First-principles data

TiVCl₆ (#162) (-0.8% uniaxial strain parallel to [0001]) was studied in PBE+D3(BJ) (remark: doubtful), where its E_strained − E_unstrained equals 0.505 meV per atom.
Within MACE-MPA-0 (machine-learned potential), Mn₃FeP₄ (#6) (+1.5% (010) biaxial strain) is found to have an E_strained − E_unstrained of 7.043 meV per atom and an avg. in-plane stress (+ = tension) of 6.512 GPa.
PbSnSTe (#12) (+1% uniaxial strain parallel to [010]) was studied in DFT (LDA), where its E_strained − E_unstrained equals 0.528 meV per atom and its uniaxial tensile stress (negative in compression) equals 0.617 GPa.
Within DFT-PBE, zinc blende cadmium selenide (#216) (+3% uniaxial strain parallel to [001]) is found to have an E_strained − E_unstrained of 2.022 meV per atom and a uniaxial tensile stress (negative in compression) of 0.805 GPa.
Within PET-MAD-S 1.6 (machine-learned potential), B1 rubidium chloride (+3% (001) biaxial strain) is found to have an E_strained − E_unstrained of 7.880 meV per atom and an avg. in-plane stress (+ = tension) of 1.058 GPa.
manganese(II) oxide (#119) (+1.5% (001) biaxial strain, out-of-plane dimension fixed) was studied in SevenNet-0 (machine-learned potential) (remark: doubtful: it relaxed to a cell whose proportions differ from the given one's by over 8%), where its E_strained − E_unstrained equals 2.956 meV per atom and its avg. in-plane stress (+ = tension) equals 2.183 GPa.
Within MACE-MPA-0 (machine-learned potential), InBP2 (P3m1) (+1% uniaxial strain along [0001]) is found to have an E_strained − E_unstrained of 0.569 meV per atom and a uniaxial tensile stress (negative in compression) of 0.966 GPa.
Within PET-OMat-S (machine-learned potential), Sr₂MgIrO₆ (#225) (-1% (111) biaxial strain) is found to have an E_strained − E_unstrained of 1.990 meV per atom and an avg. in-plane stress (+ = tension) of -2.529 GPa.
Within Tersoff (force field), Si₃C (#160) (-3% uniaxial strain parallel to [0001]) is found to have an E_strained − E_unstrained of 9.901 meV per atom and a uniaxial tensile stress (negative in compression) of -7.262 GPa.
W2Mo2Ru3Rh (Pm) (-2.4% uniaxial strain along [100]) was studied in PET-OMat-S (machine-learned potential), where its E_strained − E_unstrained equals 6.325 meV per atom and its uniaxial tensile stress (negative in compression) equals -5.703 GPa.
Within MACE-MPA-0 (machine-learned potential), TaV₃O₈ (#38) (+0.5% uniaxial strain parallel to [010]) is found to have an E_strained − E_unstrained of 0.124 meV per atom and a uniaxial tensile stress (negative in compression) of 0.606 GPa.
ordered CdS₀.₅Se₀.₅ (#156) (-2.4% (0001) biaxial strain) was studied in DFT-PBE, where its E_strained − E_unstrained equals 9.226 meV per atom and its avg. in-plane stress (+ = tension) equals -2.072 GPa.